Task: estimate the PBEsol result for a 4-atom Sb cluster on bare TaC(100) (lowest form found, unreacted with the surface) (remark: the same calculation in r2SCAN+rVV10 missed its lab check).
Answer: cluster binding energy per atom vs. separated adatoms on the surface (positive = bound) -0.31 eV, detachment energy of one atom to an isolated adatom -0.57 eV and cluster binding energy per atom with respect to atoms in vacuum (> 0 if bound) 3.29 eV

Q: What does ωB97M-V/SMD//B3LYP-D4 give for the aqueous MoO$_2$(OH)-OMoO$_2$OH + F⁻ reaction (Mo–O cleavage, MoO$_3$ cluster model) (with 6 extra explicit water molecules and 1 M etchant, route where the new group first attaches to the metal) (remark: this method missed its lab check; the change with temperature is unreliable; rough, as its top isn't a saddle; the metal has fewer neighbors than in many solids, so may react far more easily than its film; the metal may hold too few waters; ωB97M-V's barriers on metals are below measured ones; forms with a further bridge, which can be much lower, were left out)?
A: The Gibbs free energy barrier at 80 °C (largest rise from the reactants or any preceding minimum) is 43.5 kJ mol⁻¹ and the log10 of the reaction rate per bond in 1/s from the Eyring equation at 80 °C with 1 M etchant is 6.4.

Task: estimate the HSE06 on r²SCAN geometries result for a Zn atom (bonded to 4 O; 3.75 Å from the defect) at an O vacancy with one H 3.4 Å away (charge -1; as H on metal; the missing O was bonded to 1 Ga and 3 Zn; the metals nearest to the vacant site are Zn at 1.5 Å, Ga at 1.6 Å, Zn at 2.8 Å, Zn at 3.3 Å and Zn at 3.4 Å) in In-Ga-Zn oxide (amorphous, 1:1:2 metal atomic ratio) (remark: such values missed their lab check; a learned potential made the glass; metals trap two of the electrons, and in HSE06 such forms are almost never as stable as charge +1).
Answer: ⁶⁷Zn quadrupolar coupling constant C_Q 21.0 MHz

Q: What does DD-PBE0 on r²SCAN+rVV10 geometries give for (K,Ta)-substituted perovskite BaTiO$_3$ with 2 K_Ba and 2 Ta_Ti in a 8-f.u. cell (one quasirandom arrangement, vanishing stress tensor, sp. gr. Cm) (remark: not checked against measurements)?
A: The calculated VBM–CBM gap is 3.76 eV.

Task: estimate the RPBE//rev-vdW-DF2 result for CH3C adsorbed on Al-terminated Ni2Al3(10-11) (remark: the same calculation in rev-vdW-DF2 missed its lab check).
Answer: formation energy ΔE$_f$ with respect to gaseous CH$_4$ and H$_2$ 1.52 eV

Q: What does r2SCAN give for an excess Mo atom in BPSG with B:P:Si = 3:2:14 (q = +1, ensemble mean over amorphous models, lowest-energy site in each) (remark: this method missed its lab check; the glass is a bond-switching model)?
A: The distance from Mo to its nearest neighbor is 1.90 Å.

Q: What does ωB97M-V without VV10//ωB97X-D3(BJ) give for gaseous TiCl4(py) (name: tetrachloro(pyridine)titanium) (remark: not checked against measurements)?
A: The static isotropic electronic polarizability α$_{iso}$ is 23.9 Å^3.

Q: What does HSE06 give for Sc on Zr's site next to Sc on Zr's site in monoclinic ZrO2 (P21/c) (charge -1, spin 1/2, about C1 symmetry, nucleus: O with 2 Zr at 2.02 to 2.05 Å and 1 Sc at 2.15 Å, 2.76 Å from the atom with the most spin) (remark: this charge is never the stable one)?
A: The p-orbital spin population in the atom's PAW sphere is 0.018 electrons.

Task: estimate the HSE06 ΔSCF on r²SCAN geometries result for the O atom (of those within 4 Å) whose 1s level changes most at interstitial H (charge -1) in amorphous In-Zn oxide (In:Zn = 1:2) (remark: not checked against measurements; a learned potential made the glass; some sites may ionize in a larger cell; some sites aren't minima in HSE06; some sites include a lasting rearrangement of the glass; most sites probably have a lower form).
Answer: 1-sigma scatter of the oxygen 1s core-electron binding energy shift (ΔCEBE) across 28 sites 0.38 eV

Q: What does ωB97M-V//ωB97X-D3(BJ) give for an intermediate of the gas-phase ligand exchange Mo((CH3)3CN)2(N(CH3)2)2 + AlH3 → MoH((CH3)3CN)2(N(CH3)2) + AlH2(N(CH3)2) (singlet, with both the old and the new bonds) (remark: not checked against measurements)?
A: The enthalpy change from the free reactants at 298 K is -142.6 kJ mol⁻¹.

Task: estimate the PBEsol result for tetragonal (P42/nmc) ZrO2 with Ge on 6.25% of the cation sites and Sn on 6.25% of the cation sites (stress-free, one quasi-random Zr28Ge2Sn2O64 cell) (remark: not checked against measurements).
Answer: shortest edge length of the pseudo-cubic unit cell 5.055 Å, intermediate pseudocubic lattice parameter 5.063 Å and length of the longest pseudocubic cell edge 5.210 Å

Q: What does r²SCAN with semicore states give for an In atom (bonded to 6 O at 2.10 to 2.30 Å) in a-InZnO (In:Zn = 1:5) (defect-free, melt-quenched sample 3) (remark: such values missed their lab check, which had only other elements; a learned potential made the glass)?
A: The nuclear quadrupole interaction constant C_Q(¹¹⁵In) is 124 MHz.